Relaxed structures from a DFT study of the aqueous cleavage of the Si-Si bond of SiH2-SiH2 in the ring SiH2(SiH2)5 (a cluster model of amorphous silicon) by HF; 3 further explicit waters

They can include metastable forms and fragments. Learned potentials proposed many of the starting structures.

The reactants' complex (1 F, 19 H, 3 O and 6 Si atoms, singlet), relaxed in B3LYP-D4 in a continuum of water:
29
pbc="F F F"
Si 1.51 -2.808 1.412
Si 0.878 -2.856 -0.849
Si -1.431 -2.46 -1.007
Si -1.889 -0.312 -0.179
Si -1.195 -0.144 2.058
Si 1.085 -0.667 2.278
F 0.346 2.181 -3.109
O 0.726 3.166 0.503
O 1.793 1.497 -1.296
O -1.231 3.706 -1.364
H 0.707 -3.812 2.164
H 2.949 -3.159 1.569
H 1.599 -1.765 -1.565
H 1.25 -4.15 -1.485
H -2.155 -3.472 -0.19
H -1.895 -2.589 -2.416
H -3.343 -0.005 -0.287
H -1.149 0.681 -0.999
H -1.985 -1.103 2.879
H -1.458 1.228 2.577
H 1.893 0.323 1.516
H 1.493 -0.587 3.709
H 1.447 2.024 -0.521
H 0.368 2.837 1.341
H -0.06 3.396 -0.051
H 1.666 0.563 -1.066
H 0.966 1.855 -2.364
H -0.81 3.174 -2.07
H -2.073 3.259 -1.186

The products' complex (1 F, 19 H, 3 O and 6 Si atoms, singlet), relaxed in B3LYP-D4 in a continuum of water:
29
pbc="F F F"
Si 0.709 1.492 0.46
Si -0.358 1.79 2.53
Si -1.847 0.021 2.934
Si -3.387 -0.144 1.169
Si 0.314 -2.428 0.218
Si 1.778 -0.596 0.354
F 0.717 -3.306 1.588
O -0.431 -1.298 -1.78
O 2.729 1.79 -2.906
O 1.388 -0.517 -3.61
H 1.714 2.574 0.259
H -0.298 1.604 -0.63
H -1.107 3.077 2.538
H 0.668 1.85 3.608
H -2.581 0.228 4.213
H -1.067 -1.24 3.055
H -4.4 0.939 1.294
H -4.093 -1.453 1.178
H -1.123 -2.204 0.462
H 0.617 -3.42 -0.836
H 2.639 -0.736 1.563
H 2.678 -0.623 -0.831
H -1.018 -0.546 -1.61
H 1.004 -0.357 -4.485
H 0.224 -0.98 -2.457
H -2.702 0.015 -0.139
H 2.143 2.525 -2.665
H 1.845 0.326 -3.37
H 3.245 1.619 -2.102

An intermediate (1 F, 19 H, 3 O and 6 Si atoms, singlet), relaxed in B3LYP-D4 in a continuum of water:
29
pbc="F F F"
Si 1.641 -1.163 2.398
Si -0.048 -2.644 1.721
Si -1.25 -1.682 -0.051
Si -1.98 0.475 0.541
Si -0.202 1.999 0.765
Si 0.68 0.947 2.811
F -0.716 2.842 -0.855
O 2.225 -0.012 -1.61
O -1.162 1.655 -3.093
O 0.506 -0.116 -3.493
H 2.393 -1.761 3.542
H 2.612 -1.068 1.266
H -0.997 -2.861 2.85
H 0.483 -3.982 1.329
H -0.389 -1.626 -1.263
H -2.425 -2.537 -0.394
H -2.663 0.329 1.861
H -3.031 0.893 -0.434
H 1.119 1.772 0.099
H -0.436 3.31 1.434
H -0.283 0.709 3.939
H 1.777 1.76 3.443
H -0.999 2.114 -2.218
H 1.899 0.642 -0.961
H 2.288 -0.842 -1.109
H -0.242 0.649 -3.3
H -2.056 1.282 -3.037
H 0.06 -0.981 -3.459
H 1.197 -0.104 -2.724
